oxygen vacancy in amorphous InGaZnO$_{4}$ (cooling rate 270 K/ps) (site-averaged value) was studied in HSE06 (remark: a learned potential made the glass; not checked against measurements), where its minimum activation energy for a single vacancy jump, charge state +2 equals 0.68 eV.